Computed values

Compound & Space group & System & Method & Calculated minimum direct energy gap [eV] & experimental value \\
\hline
cadmium(II) selenide & - & (110)-oriented film, with a thickness of about 9 Å & HSE06@PBE & 2.155 & - \\
wurtzite cadmium monosulfide & P6$_3$mc & (11-20) facet, 10.3-Å-thick slab & HSE06 & 2.761 & bulk CdS (wurtzite, P63mc): band gap 2.5 eV \\
indium mononitride & - & (110)-oriented film, roughly 11 Å in thickness, outermost In sites occupied by Al & PBEsol & 0.503 & - \\
ordered SnS$_{1.5}$Se$_{0.5}$ & Cm & atomically thin sheet, layer count 3 & r²SCAN+D3(BJ)-ATM & 1.276 & - \\